compound & symmetry & functional & mean electron effective mass [m_e] \\
\hline
alpha-AlF3 & R-3c & revPBE & 0.55 \\